* amorphous InGaZnO4, Ga atom (bonded to 4 O; 3.87 Å from the defect) at interstitial H (charge -1; as H on metal; nearest metals Zn at 1.7 Å, In at 1.9 Å, Zn at 2.7 Å, In at 2.9 Å and Ga at 3.3 Å): r2SCAN (remark: such values missed their lab check; a learned potential made the glass; usually not the lowest form at this charge; includes a lasting rearrangement of the glass) ⁷¹Ga quadrupole coupling constant (C_Q) 20.6 MHz, η (EFG) 0.40